Computed values

LAK on r²SCAN geometries run on InGaZnO₄ (amorphous, quench rate = 270 K/ps), O atom (bonded to 1 In and 3 Ga; 3.76 Å from the defect) at an O vacancy holding one H (charge +1; as H on metal; the missing O was bonded to 1 In, 1 Ga and 1 Zn; nearest metals Ga at 2.0 Å, In at 2.1 Å, Zn at 2.7 Å, In at 3.1 Å and Ga at 3.4 Å) (remark: such values missed their lab check; a learned potential made the glass) finished: ¹⁷O quadrupolar coupling constant C_Q = 2.09 MHz
r²SCAN with semicore states run on amorphous ternary oxide containing indium and gallium in a mole ratio of 3 to 1, O atom (bonded to 3 In at 1.98 to 2.07 Å), defect-free, quenched sample 2 (remark: such values missed their lab check; a learned potential made the glass) finished: ¹⁷O quadrupolar coupling constant C_Q = 5.54 MHz
HSE06 on r²SCAN geometries run on amorphous indium gallium zinc oxide with an atomic ratio of In:Ga:Zn = 2:2:1, O atom (bonded to 3 Zn; 3.11 Å from the defect) at interstitial H (charge -1; as H on metal; nearest metals Zn at 1.7 Å, Ga at 1.7 Å, Ga at 3.1 Å, Ga at 3.4 Å and Zn at 3.5 Å) (remark: such values missed their lab check; a learned potential made the glass; usually not the lowest form at this charge) finished: ¹⁷O quadrupolar coupling constant C_Q = 4.69 MHz
LAK on r²SCAN geometries run on amorphous indium gallium zinc oxide with an atomic ratio of In:Ga:Zn = 2:1:1, O atom (bonded to 2 In, 1 Ga and 1 Zn at 1.94 to 2.23 Å), defect-free, quenched sample 4 (remark: such values missed their lab check; a learned potential made the glass) finished: ¹⁷O quadrupolar coupling constant C_Q = 1.89 MHz
DFT (r2SCAN) run on amorphous Ga₂O₃, O atom (bonded to 3 Ga; 3.83 Å from the defect) at interstitial H (charge +1; as a hydroxyl; nearest metals Ga at 2.5 Å, Ga at 2.6 Å, Ga at 2.9 Å, Ga at 3.0 Å and Ga at 3.3 Å) (remark: such values missed their lab check; a learned potential made the glass) finished: ¹⁷O quadrupolar coupling constant C_Q = 4.24 MHz, quadrupolar asymmetry parameter ηQ = 0.72
HSE06 on r²SCAN geometries run on amorphous indium gallium zinc oxide with an atomic ratio of In:Ga:Zn = 5:1:6, O atom (bonded to 1 In and 2 Zn; 1.61 Å from the defect) at an O vacancy holding two H (charge +2; as one H on metal and a hydroxyl; the missing O was bonded to 2 In and 1 Ga; nearest metals Ga at 1.7 Å, In at 2.1 Å, Zn at 3.2 Å, In at 3.3 Å and Zn at 3.4 Å) (remark: such values missed their lab check; a learned potential made the glass) finished: ¹⁷O quadrupolar coupling constant C_Q = 3.38 MHz
r²SCAN with semicore states run on amorphous In-Ga-Zn oxide (In:Ga:Zn = 4:1:1), O atom (bonded to 3 In and 1 Ga at 1.93 to 2.61 Å), defect-free, quenched sample 3 (remark: such values missed their lab check; a learned potential made the glass) finished: ¹⁷O quadrupolar coupling constant C_Q = 4.79 MHz
DFT (r2SCAN) run on amorphous In-Ga-Zn oxide (In:Ga:Zn = 1:3:2), O atom (bonded to 1 In, 1 Ga and 1 Zn; 3.86 Å from the defect) at interstitial H (charge +1; as a hydroxyl; nearest metals Zn at 2.4 Å, In at 2.4 Å, Zn at 2.5 Å, Zn at 2.7 Å and Zn at 2.7 Å) (remark: such values missed their lab check; a learned potential made the glass) finished: ¹⁷O quadrupolar coupling constant C_Q = 5.40 MHz, quadrupolar asymmetry parameter ηQ = 0.54
LAK on r²SCAN geometries run on amorphous indium gallium zinc oxide with an atomic ratio of In:Ga:Zn = 2:1:2, O atom (bonded to 1 In, 1 Ga and 2 Zn at 1.95 to 2.18 Å), defect-free, quenched sample 2 (remark: such values missed their lab check; a learned potential made the glass) finished: ¹⁷O quadrupolar coupling constant C_Q = -2.60 MHz
HSE06 on r²SCAN geometries run on amorphous indium gallium zinc oxide with an atomic ratio of In:Ga:Zn = 10:1:1, O atom (bonded to 4 In; 2.85 Å from the defect) at an O vacancy (charge +2; the missing O was bonded to 2 In and 1 Zn; nearest metals In at 2.1 Å, Zn at 2.2 Å, In at 2.6 Å, In at 3.3 Å and In at 3.4 Å) (remark: such values missed their lab check; a learned potential made the glass; the sign means little, as η is near 1) finished: ¹⁷O quadrupolar coupling constant C_Q = 1.15 MHz
LAK on r²SCAN geometries run on amorphous indium gallium zinc oxide with an atomic ratio of In:Ga:Zn = 1:1:4, O atom (bonded to 1 In and 3 Zn; 3.99 Å from the defect) at interstitial H (charge -1; as H on metal; nearest metals Zn at 1.7 Å, In at 1.9 Å, Zn at 2.5 Å, In at 2.9 Å and Zn at 3.2 Å) (remark: such values missed their lab check; a learned potential made the glass; usually not the lowest form at this charge) finished: ¹⁷O quadrupolar coupling constant C_Q = -0.91 MHz
r²SCAN with semicore states run on amorphous In-Ga-Zn oxide (In:Ga:Zn = 1:1:2), O atom (bonded to 2 In, 1 Ga and 1 Zn at 1.84 to 2.35 Å), defect-free, quenched sample 3 (remark: such values missed their lab check; a learned potential made the glass) finished: ¹⁷O quadrupolar coupling constant C_Q = -2.77 MHz